Simulation summary

MACE-MPA-0 (machine-learned potential) predicts that rhombohedral AsGaNi₂O₆ (space group #146) (remark: without LO-TO splitting) has a highest optical phonon frequency at Γ of 679 cm-1.
PET-OMAD-S (machine-learned potential) gives triclinic InNaSb (space group #1) (remark: without LO-TO splitting) a highest optical phonon frequency at Γ of 173 cm-1.
CHGNet 0.3.0 (machine-learned potential) predicts that rhombohedral Fe₂MgO₆Ta (space group #146) (remark: not the ground state; without LO-TO splitting) has a highest optical phonon frequency at Γ of 679 cm-1.
PBEsol gives tetragonal Co₃Fe₂MnNi₂ (space group #115) (remark: not the ground state; without LO-TO splitting) a highest optical phonon frequency at Γ of 379 cm-1.
PBEsol gives orthorhombic AgAlScSn (space group #47) (remark: without LO-TO splitting) a highest optical phonon frequency at Γ of 269 cm-1.
HSE06 predicts that Co4ZnGa3 (space group P4/mmm) (remark: without LO-TO splitting) has a highest optical phonon frequency at Γ of 279 cm-1.
SevenNet-0 (machine-learned potential) gives In4C3 (space group R-3m) (remark: without LO-TO splitting) a highest optical phonon frequency at Γ of 565 cm-1.
MACE-MPA-0 (machine-learned potential) gives orthorhombic Ga₂PdSc₂ (space group #38) (remark: without LO-TO splitting) a highest optical phonon frequency at Γ of 240 cm-1.